We ran r²SCAN with a full core hole on the mean spectrum of 8 random O atoms in InGaZnO4 (amorphous, low density, 5.53 g/cm³) (sample 7, generated by quenching, no defect introduced, smeared by 1 eV, energy axis anchored to the peak position measured for ZnO) (remark: such values missed their lab check; a learned potential made the glass) and found that its leading-edge position of the O K-edge XAS at σ_abs = 0.25 Mb is 531.79 eV, its normalized first moment of the O K-edge XAS spectrum over 528–548 eV is 538.48 eV and its energy of the absorption maximum in the single-peaked O K-edge spectrum is 534.4 eV. When an O atom (neighbours Ga at 2.00 Å (which has 6 O), In at 2.09 Å (6 O), In at 2.14 Å (6 O), In at 2.24 Å (6 O)) in amorphous In-Ga oxide (In:Ga = 2:1) (defect-free, quenched sample 3, 1 eV broadening, energy scale calibrated to ZnO's measured peak) is calculated with LAK with a full core hole on r²SCAN geometries (remark: such values missed their lab check; a learned potential made the glass), the leading-edge position of the O K-edge XAS at σ_abs = 0.25 Mb is 532.04 eV, the normalized first moment of the O K-edge XAS spectrum over 528–548 eV is 538.77 eV, the energy of the 1st of 2 peaks in the oxygen K-edge X-ray absorption spectrum is 533.7 eV and the O K-edge XAS peak position (peak 2 of 2) is 540.9 eV. When an O atom (of a hydroxyl; neighbours Ga at 2.00 Å (which has 4 O), In at 2.28 Å (5 O), Zn at 2.37 Å (5 O); H at 0.974 Å; 0.97 Å from the defect) at interstitial H (charge +1; as a hydroxyl; nearest metals Ga at 2.4 Å, Zn at 2.8 Å, In at 2.8 Å, In at 3.4 Å and In at 3.5 Å) in amorphous multicomponent oxide with In, Ga and Zn cations in a mole ratio of 2:3:1 (broadening of 1 eV, energy axis shifted so the ZnO peak matches experiment) is calculated with r²SCAN with a full core hole (remark: such values missed their lab check; a learned potential made the glass), the leading-edge position of the O K-edge XAS at σ_abs = 0.25 Mb is 533.65 eV, the normalized first moment of the O K-edge XAS spectrum over 528–548 eV is 539.09 eV and the energy of the absorption maximum in the single-peaked O K-edge spectrum is 535.9 eV. When an O atom (neighbours Ga at 1.85 Å (which has 4 O), Ga at 1.90 Å (3 O), Ga at 1.93 Å (4 O); 2.2 Å from the defect) at an O vacancy (charge 0; the missing O was bonded to 4 Ga; nearest metals Ga at 1.8 Å, Ga at 2.1 Å, Ga at 2.3 Å, Ga at 2.3 Å and Ga at 3.2 Å) in a-InGaO (In:Ga = 1:2) (broadening of 1 eV, energy axis shifted so the ZnO peak matches experiment) is calculated with r²SCAN with a full core hole (remark: such values missed their lab check; a learned potential made the glass), the leading-edge position of the O K-edge XAS at σ_abs = 0.25 Mb is 532.72 eV, the normalized first moment of the O K-edge XAS spectrum over 528–548 eV is 538.69 eV, the energy of the 1st of 2 peaks in the oxygen K-edge X-ray absorption spectrum is 534.7 eV and the O K-edge XAS peak position (peak 2 of 2) is 541.8 eV. When a random O atom in amorphous multicomponent oxide with In, Ga and Zn cations in a mole ratio of 1:4:1 (no defects) is calculated with r²SCAN with a full core hole (remark: such values missed their lab check; a learned potential made the glass), the site-averaged O K-edge XANES onset energy (64 sites, 0.25 Mb cross-section criterion, 1 eV broadening, energy scale aligned with the measured ZnO peak) is 532.48 eV, the min E_onset of the O K edge (64 sites, σ_abs = 0.25 Mb, broadening 1 eV, aligned to exp. ZnO peak) is 531.39 eV, the upper end of the range of oxygen K-edge onsets across 64 sites (defined at 0.25 Mb, 1 eV spectral broadening, energy axis calibrated with the measured ZnO peak) is 533.22 eV, the 1σ spread in the O K-edge onset energy across 64 sites is 0.40 eV, the photon energy at which the O K-edge cross-section first reaches 0.25 Mb, averaged over the 12 sites bonded to 2 Ga and 1 Zn (1 eV broadening, calibrated to the measured ZnO peak) is 532.56 eV and the O K-edge XAS onset energy averaged over the 14 sites coordinated by 3 Ga (at a cross section of 0.25 Mb, broadened by 1 eV, aligned to the experimental ZnO peak) is 532.71 eV. When an O atom (neighbours Ga at 1.92 Å (which has 4 O), Zn at 1.94 Å (4 O), Zn at 2.00 Å (4 O), Zn at 2.16 Å (4 O)) in a-GaZnO (Ga:Zn = 2:1) (sample 4, generated by quenching, no defect introduced, smeared by 1 eV, energy axis anchored to the peak position measured for ZnO) is calculated with r²SCAN with a full core hole (remark: such values missed their lab check; a learned potential made the glass), the leading-edge position of the O K-edge XAS at σ_abs = 0.25 Mb is 532.41 eV, the normalized first moment of the O K-edge XAS spectrum over 528–548 eV is 538.78 eV, the energy of the 1st of 4 peaks in the oxygen K-edge X-ray absorption spectrum is 534.8 eV, the O K-edge XAS peak position (peak 2 of 4) is 537.9 eV, the position of the 3rd of 4 oxygen K-edge X-ray absorption peaks is 541.8 eV and the energy position of peak 4 of 4 in the O K-edge X-ray absorption near-edge structure is 544.8 eV. We ran r²SCAN with half a core hole on an O atom (neighbours Ga at 1.77 Å (which has 4 O), Ga at 1.80 Å (4 O); 2.2 Å from the defect) at an O vacancy (charge +2; the missing O was bonded to 1 In and 2 Ga; nearest metals Ga at 2.0 Å, In at 2.4 Å, Ga at 2.5 Å, Ga at 3.4 Å and Ga at 3.7 Å) in a-InGaO (In:Ga = 1:5) (broadening of 1 eV, energy axis shifted so the ZnO peak matches experiment) (remark: such values missed their lab check; a learned potential made the glass; the structure isn't a minimum in HSE06; includes a lasting rearrangement of the glass) and found that its leading-edge position of the O K-edge XAS at σ_abs = 0.25 Mb is 531.39 eV, its normalized first moment of the O K-edge XAS spectrum over 528–548 eV is 538.92 eV, its energy of the 1st of 4 peaks in the oxygen K-edge X-ray absorption spectrum is 533.3 eV, its O K-edge XAS peak position (peak 2 of 4) is 536.0 eV, its position of the 3rd of 4 oxygen K-edge X-ray absorption peaks is 541.4 eV and its energy position of peak 4 of 4 in the O K-edge X-ray absorption near-edge structure is 543.5 eV. We ran LAK with a full core hole on r²SCAN geometries on an O atom (neighbours Ga at 1.82 Å (which has 4 O), Zn at 1.97 Å (4 O), In at 2.07 Å (5 O)) in amorphous In-Ga-Zn oxide (In:Ga:Zn = 3:2:1) (defect-free, quenched sample 2, 1 eV broadening, energy scale calibrated to ZnO's measured peak) (remark: such values missed their lab check; a learned potential made the glass) and found that its leading-edge position of the O K-edge XAS at σ_abs = 0.25 Mb is 532.48 eV, its normalized first moment of the O K-edge XAS spectrum over 528–548 eV is 538.32 eV, its energy of the 1st of 2 peaks in the oxygen K-edge X-ray absorption spectrum is 535.2 eV and its O K-edge XAS peak position (peak 2 of 2) is 543.2 eV. When the mean spectrum of 8 random O atoms in amorphous multicomponent oxide with In, Ga and Zn cations in a mole ratio of 2:1:1 (sample 7, generated by quenching, no defect introduced, smeared by 1 eV, energy axis anchored to the peak position measured for ZnO) is calculated with r²SCAN with a full core hole (remark: such values missed their lab check; a learned potential made the glass), the leading-edge position of the O K-edge XAS at σ_abs = 0.25 Mb is 531.84 eV, the normalized first moment of the O K-edge XAS spectrum over 528–548 eV is 538.43 eV, the energy of the 1st of 2 peaks in the oxygen K-edge X-ray absorption spectrum is 533.6 eV and the O K-edge XAS peak position (peak 2 of 2) is 536.5 eV. We ran r²SCAN with a full core hole on an O atom (neighbours Zn at 1.97 Å (which has 4 O), Zn at 1.97 Å (4 O), Ga at 2.00 Å (5 O), Zn at 2.08 Å (4 O); 2.56 Å from the defect) at an O vacancy (charge +2; the missing O was bonded to 4 Zn; nearest metals Zn at 1.9 Å, Zn at 2.2 Å, Zn at 2.4 Å, Zn at 2.7 Å and Zn at 2.9 Å) in amorphous multicomponent oxide with In, Ga and Zn cations in a mole ratio of 1:1:2 (broadening of 1 eV, energy axis shifted so the ZnO peak matches experiment) (remark: such values missed their lab check; a learned potential made the glass) and found that its leading-edge position of the O K-edge XAS at σ_abs = 0.25 Mb is 531.95 eV, its normalized first moment of the O K-edge XAS spectrum over 528–548 eV is 538.53 eV, its energy of the 1st of 2 peaks in the oxygen K-edge X-ray absorption spectrum is 534.8 eV and its O K-edge XAS peak position (peak 2 of 2) is 538.3 eV. When an O atom (of a hydroxyl; neighbours Zn at 2.06 Å (which has 5 O), Zn at 2.14 Å (6 O), In at 2.18 Å (6 O); H at 0.972 Å; 0.97 Å from the defect) at interstitial H (charge +1; as a hydroxyl; nearest metals Zn at 2.5 Å, Zn at 2.5 Å, Zn at 2.5 Å, In at 2.7 Å and In at 2.8 Å) in a-InZnO (In:Zn = 1:1) (broadening of 1 eV, energy axis shifted so the ZnO peak matches experiment) is calculated with LAK with a full core hole on r²SCAN geometries (remark: such values missed their lab check; a learned potential made the glass; includes a lasting rearrangement of the glass), the leading-edge position of the O K-edge XAS at σ_abs = 0.25 Mb is 533.62 eV, the normalized first moment of the O K-edge XAS spectrum over 528–548 eV is 539.48 eV and the energy of the absorption maximum in the single-peaked O K-edge spectrum is 537.0 eV. We ran r²SCAN with a full core hole on an O atom (neighbours Zn at 1.93 Å (which has 4 O), Zn at 1.98 Å (4 O), Zn at 2.05 Å (4 O), In at 2.23 Å (6 O)) in a-InZnO (In:Zn = 1:2) (sample 4, generated by quenching, no defect introduced, smeared by 1 eV, energy axis anchored to the peak position measured for ZnO) (remark: such values missed their lab check; a learned potential made the glass) and found that its leading-edge position of the O K-edge XAS at σ_abs = 0.25 Mb is 532.02 eV, its normalized first moment of the O K-edge XAS spectrum over 528–548 eV is 538.47 eV, its energy of the 1st of 2 peaks in the oxygen K-edge X-ray absorption spectrum is 535.0 eV and its O K-edge XAS peak position (peak 2 of 2) is 545.2 eV. When an O atom (neighbours Ga at 1.83 Å (which has 4 O), Zn at 1.97 Å (4 O), Zn at 2.07 Å (4 O), Zn at 2.31 Å (4 O)) in a-GaZnO (Ga:Zn = 1:1) (sample 3, generated by quenching, no defect introduced, smeared by 1 eV, energy axis anchored to the peak position measured for ZnO) is calculated with LAK with a full core hole on r²SCAN geometries (remark: such values missed their lab check; a learned potential made the glass), the leading-edge position of the O K-edge XAS at σ_abs = 0.25 Mb is 532.20 eV, the normalized first moment of the O K-edge XAS spectrum over 528–548 eV is 538.39 eV, the energy of the 1st of 2 peaks in the oxygen K-edge X-ray absorption spectrum is 533.9 eV and the O K-edge XAS peak position (peak 2 of 2) is 537.5 eV. We ran r²SCAN with a full core hole on an O atom (of a hydroxyl; neighbours Ga at 1.92 Å (which has 4 O), Zn at 2.01 Å (4 O), Zn at 2.28 Å (5 O); H at 1.025 Å; 1.02 Å from the defect) at interstitial H (charge +1; as a hydroxyl; nearest metals Ga at 2.2 Å, Ga at 2.4 Å, Zn at 2.5 Å, Zn at 2.7 Å and Zn at 2.9 Å) in a-GaZnO (Ga:Zn = 1:2) (broadening of 1 eV, energy axis shifted so the ZnO peak matches experiment) (remark: such values missed their lab check; a learned potential made the glass) and found that its leading-edge position of the O K-edge XAS at σ_abs = 0.25 Mb is 533.71 eV, its normalized first moment of the O K-edge XAS spectrum over 528–548 eV is 539.77 eV and its energy of the absorption maximum in the single-peaked O K-edge spectrum is 539.0 eV. We ran LAK with a full core hole on r²SCAN geometries on an O atom (of a hydroxyl; neighbours Ga at 1.91 Å (which has 4 O), Ga at 2.05 Å (6 O), Ga at 2.30 Å (6 O); H at 0.976 Å; 0.98 Å from the defect) at interstitial H (charge +1; as a hydroxyl; nearest metals Ga at 2.3 Å, Ga at 2.4 Å, Ga at 2.7 Å, Ga at 2.7 Å and Ga at 3.0 Å) in amorphous Ga2O3 (a-Ga2O3) (broadening of 1 eV, energy axis shifted so the ZnO peak matches experiment) (remark: such values missed their lab check; a learned potential made the glass) and found that its leading-edge position of the O K-edge XAS at σ_abs = 0.25 Mb is 534.43 eV, its normalized first moment of the O K-edge XAS spectrum over 528–548 eV is 539.72 eV, its energy of the 1st of 2 peaks in the oxygen K-edge X-ray absorption spectrum is 536.2 eV and its O K-edge XAS peak position (peak 2 of 2) is 540.8 eV. When an O atom (neighbours In at 2.16 Å (which has 6 O), In at 2.16 Å (6 O), In at 2.18 Å (6 O), In at 2.19 Å (5 O); 3.65 Å from the defect) at an O vacancy (charge +2; the missing O was bonded to 2 In and 1 Ga; nearest metals Ga at 2.1 Å, In at 2.4 Å, In at 2.4 Å, Zn at 2.9 Å and In at 3.5 Å) in amorphous multicomponent oxide with In, Ga and Zn cations in a mole ratio of 10:1:1 (broadening of 1 eV, energy axis shifted so the ZnO peak matches experiment) is calculated with r²SCAN with half a core hole (remark: such values missed their lab check; a learned potential made the glass), the leading-edge position of the O K-edge XAS at σ_abs = 0.25 Mb is 531.55 eV, the normalized first moment of the O K-edge XAS spectrum over 528–548 eV is 538.46 eV, the energy of the 1st of 2 peaks in the oxygen K-edge X-ray absorption spectrum is 533.4 eV and the O K-edge XAS peak position (peak 2 of 2) is 537.0 eV.